Task: estimate the r2SCAN+rVV10 with HSE06 band edges result for Pd in an interstitial position in cadmium telluride (best-case growth conditions for incorporation, μ_Pd = -0.35 eV with the elemental standard state as zero) (remark: a lower state may be missing; not checked against measurements).
Answer: ΔE_f(q = +1) with the Fermi energy at the VBM 0.77 eV, ΔE_f(q = 0) with the Fermi energy at the VBM 1.10 eV and defect formation energy E^f for a mid-gap Fermi level 1.10 eV

Q: What does optB88-vdW//rev-vdW-DF2 give for the SiH₂N(C(CH₃)(NCH₃))(CH₃)* → SiHN(C(CH₃)(NCH₃))(CH₃)* + H* step on NiSi(010) (Ni/Si termination, axes b < a < c) (remark: not checked against measurements)?
A: The reaction energy at infinite separation of the adsorbed species is -0.29 eV.

Q: What does PBEsol on HSE06 geometries give for a pair made of a Hf substitutional on La and an O interstitial in hexagonal lanthanum oxide (charge +2, spin 1/2, about C1 symmetry, nucleus: O with 1 Hf at 2.05 Å and 3 La at 2.43 to 3.03 Å, 2.43 Å from the atom with the most spin)?
A: The ¹⁷O isotropic hyperfine coupling constant is -29.9 MHz, the anisotropic ¹⁷O hyperfine coupling constant b (A∥ = a + 2b) is -44.8 MHz, the oxygen-17 quadrupole coupling constant (QCC) is -5.12 MHz and the ∫(ρ↑ − ρ↓) dV over the atom's Voronoi cell is 0.300 electrons.

Task: estimate the HSE06 on r2SCAN geometries result for an O atom (bonded to 3 In and 1 Ga; to 3 In without the defect; 3.70 Å from the defect) at interstitial H (charge -1; as a hydroxyl; nearest metals Zn at 2.5 Å, Zn at 2.5 Å, In at 2.7 Å, Ga at 2.7 Å and Zn at 3.2 Å) in a-InGaZnO (In:Ga:Zn = 2:1:3) (remark: such values missed their lab check; a learned potential made the glass; it may ionize in a larger cell; metals trap two of the electrons, and in HSE06 such forms are almost never as stable as charge +1).
Answer: NQCC C_Q for ¹⁷O -2.29 MHz

Task: estimate the r2SCAN+rVV10//rev-vdW-DF2 result for AlHI(ads) → AlI(ads) + H(ads) on Al-terminated Ni₂Al₃(101̄1) (remark: this method puts whole depositions too far uphill).
Answer: reaction energy at infinite separation of the adsorbed species -0.21 eV

Task: estimate the r2SCAN-D4/SMD//B3LYP-D4 result for the aqueous cleavage of the Hf-O bond of Hf(OH)3-OHf(OH)3 (a cluster model of HfO2) by HF2⁻ (4 further explicit waters, etchant at 1 mol/L, a path on which the metal first binds the new group) (remark: this method missed its lab check; includes the metal's uptake of water; the metal may hold too few waters; forms with a further bridge, which can be much lower, were left out).
Answer: Gibbs free energy change from the separated reactants to the product complex at 25 °C -163.5 kJ mol⁻¹

Task: estimate the DFT (r2SCAN) result for Mg-substituted InSb (F-43m, 1.56% Mg occupancy on the In site, 2.3×10²⁰ cm⁻³) (r2SCAN+rVV10-optimized lattice of the undoped material, ordered uncharged dopants) (remark: not checked against measurements).
Answer: mean lattice strain Δa/a on cell relaxation -0.039 %, fractional lattice constant change divided by dopant number density -1.75 Å3 and theoretical strain-induced band-gap shift (dopant lattice strain only) 0.007 eV

Task: estimate the HSE06 on r2SCAN geometries result for an extra Ti atom in hydrogenated amorphous silicon carbonitride (SiCN:H) with 39% H (charge +3, Fermi level at mid-gap, mean over cells' lowest sites) (remark: not checked against measurements; the glass is a bond-switching model; the glass settled further in some cells).
Answer: solution energy relative to an isolated Ti atom -0.33 eV

Task: estimate the HSE06 ΔSCF on r2SCAN geometries result for Ge on Al's site next to Zn on Al's site in alpha-Al2O3 (R-3c) (charge 0, atom: O with 2 Al at 1.84 to 1.86 Å, 1 Ge at 1.91 Å and 1 Zn at 2.26 Å, 1.9 Å from the defect) (remark: such values missed their lab check).
Answer: O 1s core-level shift (CLS) referenced to the ideal bulk crystal -0.14 eV

Task: estimate the DFT (r2SCAN) result for an O atom (bonded to 3 In and 1 Ga; 3.34 Å from the defect) at an O vacancy holding one H (charge -1; as H on metal; the missing O was bonded to 2 In and 2 Zn; nearest metals In at 1.7 Å, In at 2.0 Å, Zn at 2.3 Å, Zn at 2.9 Å and Ga at 3.6 Å) in a-InGaZnO (In:Ga:Zn = 5:1:3) (remark: not checked against measurements; a learned potential made the glass; it may ionize in a larger cell; metals trap two of the electrons, and in HSE06 such forms are almost never as stable as charge +1; without the cell's charged background, about 0.2 eV higher per unit of positive charge; with the core hole its sign may differ).
Answer: ΔE_B(O 1s, initial state) with respect to the pristine-film O average -0.22 eV and ΔE_B(O 1s, initial state) with respect to the same site in the defect-free cell 0.09 eV

Q: What does r2SCAN+rVV10 give for the band of the antisymmetric Si-N stretch of NH bonded to two Si (one mode per cell) at the reacting site after the step N-H* + MoCl5 → N-MoCl4* + HCl on (0001)-oriented β-Si₃N₄ with 6.0 NH₂ and 6.0 NH surface species per nm² (1.5 nm² surface cell) (remark: other bonds also changed, which the equation doesn't show; the product may have lower forms; less sure, as it couples to atoms that were held)?
A: The proportion of the band due to the named motion is 74 %.

Q: What does DD-r2SCAN give for a Ba substitutional on Zr in m-zirconia (total magnetic moment 1 μB for q = +1 and 0 μB for q = 0) (remark: the same atoms are lower as another defect; the host also self-traps holes; such values missed their lab check)?
A: The vertical excitation energy from the VBM to the defect level, initial charge state +1 is 2.60 eV.